Computed values

When the reaction [C4H4N]* + MoO2Cl2 → Cl* + [C4H4N]MoO2Cl* at a full inhibitor layer of pyrrole (bound by pyrrole → C4H4N* + ½ H2; 3.9 per nm²) on bare TiN(100) (1.78 nm² cell) is calculated with r2SCAN+rVV10 (remark: not checked against measurements; its electronic state is in doubt; other bonds change too), the apparent barrier (transition state vs. separated reactants) is -1.46 eV and the activation barrier from the adsorbed state is 0.95 eV.
When the etch reaction HfF4(s) + NH3(g) → HfF4(NH3)(g) of bulk HfF4 in C2/c is calculated with r2SCAN+rVV10, the overall reaction energy per removed atom is 1.60 eV.
We ran RPBE//rev-vdW-DF2 on the reaction Co(iPr-dad)2* → Co(CH3CH(CH3)NCHCHNC(CH3)CH3)(iPr-dad)* + H* on Al/Co-terminated CoAl(110) (iPr-dad: 1,4-diisopropyl-1,4-diazabutadiene) (remark: the program warned about an electronic state) and found that its transition-state level on the energy profile, with the gas-phase reactant as zero is 1.64 eV.
When the gas-phase dissociative electron attachment e⁻ + WO2H(OiPr) → W(O)H(OiPr) + O⁻ is calculated with ωB97M-V//ωB97X-D3(BJ) (remark: not checked against measurements), the 0 K thermochemical limit for the reaction is 5.82 eV.
We ran r2SCAN+rVV10 on rescaled PBEsol geometries on B-steps, running along a close-packed direction with triangular microfacets, on the (111) surface of nickel disilicide (fluorite structure, unreconstructed, terrace ending in a whole Si-Ni-Si layer, one layer high, from the vicinal (221) surface with terraces 11.0 Å wide, second lowest-energy edge termination in PBEsol at midway chemical potentials, whose least coordinated atom is Ni with 4 neighbours, with 1 fewer Si atom per period than the crystal and its terraces would have) (remark: this method missed its lab check) and found that its ledge energy per edge period with μ at the mean of its pure-element bounds is 780 meV, its formation energy per unit length of step edge (chemical potentials centered between the pure-element bounds) is 205.3 meV/Å, its E_step per period (Ni-rich, μ_Ni = μ of pure Ni) is 509 meV and its E_step per period (Si-rich, μ_Si = μ of pure Si) is 1052 meV.
We ran transition-state theory on optB88-vdW//r2SCAN+rVV10 on the reaction Hf(NEtMe)4 → Hf(NEtMe)3* + NEtMe* (Hf(NEtMe)4 = tetrakis(ethylmethylamido)hafnium) at a full inhibitor layer of 3-hexyne (bound by hexyne → C6H9* + ½ H2; 3.4 per nm²) on clean W(110) surface (1.48 nm² surface unit cell, gas-phase pressure of 10 Pa) (remark: not checked against measurements; from a constrained structure, not a true saddle; the final products' energy is unknown; with estimated vibrations) and found that its log₁₀ of the net reaction rate per surface site (s⁻¹) at 150 °C, side reactions ignored is -63.8, its log₁₀ of the net reaction rate per surface site (s⁻¹) at 250 °C, side reactions ignored is -53.0 and its log₁₀ of the net reaction rate per surface site (s⁻¹) at 350 °C, side reactions ignored is -45.6.
We ran r2SCAN+rVV10//rev-vdW-DF2 on CH3C(O)NC adsorbed on Rh(111) (remark: the same calculation in rev-vdW-DF2 missed its lab check; the slab's lower magnetic state isn't used) and found that its formation energy referenced to gas-phase CH4, NH3, H2O and H2 is 3.62 eV.
We ran DD-RSH-CAM on a Cu interstitial in zinc blende aluminium antimonide (remark: a lower state may be missing; a further charge may be stable; this method missed its lab check) and found that its most positive thermodynamically stable charge state is 1 e.
When the Zr vacancy on Si-terminated CrB-type ZrSi(010) (ideal cut, lowest-energy termination) is calculated with DFT-PBEsol (remark: the same calculation in r2SCAN missed its lab check on pure metals' adatoms), the migration barrier along [001] is 2.58 eV, the Arrhenius activation energy for diffusion (formation + migration) in direction [001], stoichiometric material at 300 °C is 4.72 eV, the transition-state energy above the lowest-lying metastable state on the migration path along [001] is 1.77 eV, the Em⊥, migration barrier perpendicular to the [001] direction is 2.74 eV, the Q⊥ (E_f + Em) for diffusion perpendicular to [001], stoichiometric crystal at 300 °C is 4.87 eV and the diffusion barrier across [001] measured from the lowest-energy metastable state on the pathway is 1.85 eV.
When the gas-phase dissociation ZrCl2(NMe2)2 → ZrCl(NMe2)2 + Cl is calculated with B2GP-PLYP-D3(BJ)//ωB97X-D3(BJ) (remark: not checked against measurements), the bond dissociation energy (BDE) at 0 K is 5.28 eV.
When an O vacancy near the interface of amorphous HfO2 on amorphous SiO2 (2.7 Å into the amorphous HfO2 from interface 1, at a site bonded to 3 Hf) is calculated with DFT-r2SCAN (remark: one site in one model; the glass itself may hold the carrier; not converged with the cell's size; the same calculation in HSE06 missed its lab check), the (+1/0) charge transition level above the VBM of amorphous HfO2 is 3.61 eV.
When splitting of chemisorbed CH3CH2CH2CH into adsorbed CH3CH2CH2C and a hydrogen adatom on Si-terminated CoSi2(111) is calculated with optB88-vdW//rev-vdW-DF2 (remark: not checked against measurements), the reaction energy relative to isolated adsorbed species, without coadsorbate interactions is 0.70 eV.
When the reaction [C4H9O3P]H* + Hf(NMe2)4 → [C4H9O3P]Hf(NMe2)3* + HNMe2 (Hf(NMe2)4 = tetrakis(dimethylamido)hafnium) at a full inhibitor layer of butylphosphonic acid (bound by BuPO3H2 → PC4H10O3* + ½ H2; 5.4 per nm²), less one molecule per cell, on bare Cu(111) (1.48 nm² cell, gas at 10 Pa) is calculated with transition-state theory on r2SCAN+rVV10 (remark: not checked against measurements; the reference layer relaxed to a lower form; with estimated vibrations), the log₁₀ of the net reaction rate per surface site (s⁻¹) at 150 °C, side reactions ignored is -13.3, the log₁₀ of the net reaction rate per surface site (s⁻¹) at 250 °C, side reactions ignored is -11.8 and the log₁₀ of the net reaction rate per surface site (s⁻¹) at 350 °C, side reactions ignored is -10.7.
When a surface Ru atom (bonded to H, O and 9 Ru, and to C of the adsorbate; 1.1 Å below the adsorbate-free surface's top heavy atom) beside the adsorbed product of the step Ru(EtCp)2 → C14H17Ru* + H* (Ru(EtCp)2 dissociates at a C-H bond of an ethyl's CH3) on Ru(0001), with a quarter layer of O in hcp hollows (2×2) (coverage 0.99 per nm²) is calculated with r2SCAN on r2SCAN+rVV10 geometries (remark: the product may have lower forms), the Bader atomic charge q(Ru) in the electronic ground state is 0.34 e and the Bader charge on Ru in the core-hole state, including the charge of the hole is 0.01 e.
We ran transition-state theory on rev-vdW-DF2//r2SCAN+rVV10 on the reaction O-H* + Ru(tmm)(CO)3 → O-Ru(CO)3(tmm·H)* (Ru(tmm)(CO)3 = tricarbonyl(trimethylenemethane)ruthenium) at a full inhibitor layer of butanal (bound by butanal + H* → C4H9O*; 3.0 per nm²) on hydroxylated monoclinic ZrO2(-111) with 4.5 bridging OH nm⁻² (1.33 nm² surface unit cell, gas-phase pressure of 10 Pa) (remark: not checked against measurements; from a constrained structure, not a true saddle; the true top may be higher; with estimated vibrations) and found that its log10 of the surface reaction rate constant relative to the adsorbed state, k in s⁻¹, T = 250 °C is -2.3.
We ran DFT-HSE06 on Be at the Si position in α-quartz silicon(IV) oxide (charge -1, spin 1/2, about C1 symmetry, nucleus: O with 2 Si at 1.61 to 1.63 Å, 4.8 Å from the atom with the most spin) and found that its atomic p spin population ρp (PAW sphere) is 0.018 electrons.
We ran scalar-relativistic r2SCAN on a single gas-phase pair of neutral Sr and Ru atoms (minimum-energy electronic state among those found) and found that its HOMO eigenvalue at an interatomic distance of 0.8 Å is -3.85 eV, its HOMO eigenvalue at an interatomic distance of 0.9 Å is -4.76 eV, its HOMO eigenvalue at an interatomic distance of 1 Å is -5.80 eV, its HOMO eigenvalue at an interatomic distance of 1.1 Å is -6.06 eV, its HOMO eigenvalue at an interatomic distance of 1.2 Å is -5.66 eV and its HOMO eigenvalue at an interatomic distance of 1.3 Å is -5.26 eV.
We ran transition-state theory on ωB97M-V//r2SCAN+rVV10 on the reaction O-H* + PH2(tBu) → O-PH(tBu)* + H2 (PH2(tBu) = (tert-butyl)phosphine) on non-crystalline Al2O3 with 7.2 surface OH groups per square nanometer (1.11 nm² surface unit cell, gas-phase pressure of 10 Pa) (remark: r2SCAN+rVV10 missed its lab check on sticking probabilities; a lower path may exist; one patch of a glass that a learned potential made; the slab has a lower form; with estimated vibrations) and found that its log₁₀ of the net reaction rate per surface site (s⁻¹) at 150 °C, side reactions ignored is -21.7, its log₁₀ of the net reaction rate per surface site (s⁻¹) at 250 °C, side reactions ignored is -17.8, its log₁₀ of the net reaction rate per surface site (s⁻¹) at 350 °C, side reactions ignored is -15.2 and its log₁₀ of the net reaction rate per surface site (s⁻¹) at 450 °C, side reactions ignored is -13.2.
When the aqueous equilibrium [Sc(H2O)7]³⁺ + C2H4O7P2⁴⁻ ⇌ [Sc(C2H5O7P2)(OH)(H2O)3]⁻ + 3 H2O (ligand, in any protonation state: 1-hydroxyethane-1,1-diphosphonate) is calculated with PBE0-D3(BJ)/SMD//B3LYP-D4 with no outer waters (remark: the same calculation in ωB97M-V/SMD missed its lab check; the method's mean absolute error on like measurements is 8.8 log units), the log stability constant (log₁₀ K) at 25 °C is 50.3.
When slip by [010] on (001) in PdSi in Pnma (between atomic planes 0.88 Å apart, axes b < a < c) is calculated with LDA on r2SCAN geometries (remark: not checked against measurements), the unstable stacking fault energy γ_usf with relaxation only normal to the slip plane is 1496 mJ/m².
We ran CCSD(T)//ωB97X-D3(BJ) on F⁺ fragment ion production via e⁻ + CF3Cl → CF2Cl + F⁺ + 2e⁻ in the gas phase and found that its 0 K thermochemical limit for the reaction is 22.57 eV.
We ran B2GP-PLYP-D3(BJ)//ωB97X-D3(BJ) on the DEA reaction of an isolated Al(NCO) molecule yielding Al⁻ and neutral NCO (remark: not checked against measurements) and found that its 0 K thermochemical limit for the reaction is 5.08 eV.
When interstitial H in amorphous In-Ga oxide (In:Ga = 3:1) (180-atom sample no. 1) is calculated with HSE06 (relaxed in HSE06) (remark: a learned potential made the glass; not checked against measurements; the RPA puts such levels lower in energy), the Ec − E(+1/-1) between the ground-state sites of the two charge states (q = -1: hydride only) is -1.06 eV and the defect level +1/-1 below EC (positive = below the CBM), with each charge state at its minimum-energy site is -0.56 eV.
We ran r2SCAN with a full core hole on an O atom (neighbours Ga at 1.89 Å (which has 4 O), Zn at 2.04 Å (4 O), In at 2.19 Å (5 O), In at 2.36 Å (6 O)) in amorphous InGaZnO4 (melt-quench model no. 1, without defects, 1 eV smearing, energy calibration from the experimental ZnO peak position) (remark: such values missed their lab check; a learned potential made the glass) and found that its E_onset (O K-edge, σ = 0.25 Mb) is 532.11 eV, its absorption-weighted mean photon energy ⟨E⟩ at the O K edge from 528 to 548 eV is 538.32 eV, its location of the 1st of 4 maxima in the O K-edge absorption cross-section is 533.9 eV, its O K-edge absorption peak energy (2nd of 4 peaks) is 536.5 eV, its O K-edge XAS peak energy E_peak (3rd of 4) is 538.4 eV and its X-ray absorption peak energy Ep (O K edge, 4th of 4 peaks) is 544.6 eV.